DFT results

Calculations on Al-site Ni in ordered Ga0.25Al0.75P in P-43m (an ordered alloy) with DD-RSH-CAM (remark: this method missed its lab check) yield a maximum stable charge state, q_max of 0.00 e and a lowest stable charge state of -1 e.